DFT results

crystal  case  method  remark  result
Ta impurity in the Σ5 (001) twist GB of fcc Cu  one solute atom per 0.64 nm²  RPBE  only its sign in r2SCAN was checked against measurements  solute-induced change in the work of separation per solute atom in the Rice-Wang model, solute staying where cleavage leaves it (negative = embrittling) 1.33 eV
germanium segregated at the Mo(110)∥TiN(001) coincidence interface  one solute atom per 0.84 nm², matched at 12:10 surface cells, rotated by 26.2°, TiN strained by -1.9% and -4.1%  RPBE  the same calculation in r2SCAN missed its lab check; an idealized interface, with no sites tried inside the TiN; the fracture surfaces are metastable  solute-induced change in the work of separation per solute atom in the Rice-Wang model, solute on the TiN side after fracture (negative = embrittling) 1.77 eV
Ga at the Σ13 (431)[-111] symmetric tilt grain boundary in bcc Mo  one solute atom per 1.01 nm²  r2SCAN  only its sign was checked against measurements  free-surface minus interface segregation energy per solute atom (Rice-Wang, negative = embrittling), with the most stable site on either fracture surface -1.11 eV; change in work of separation per unit area (solute at its most stable site on either fracture surface) -0.18 J m-2
manganese impurity at the (20-21)[1-210] symmetric tilt boundary in hexagonal close-packed ruthenium  one solute atom per 0.72 nm²  RPBE  only its sign in r2SCAN was checked against measurements  free-surface minus interface segregation energy per solute atom (Rice-Wang, negative = embrittling), with the most stable site on either fracture surface -0.28 eV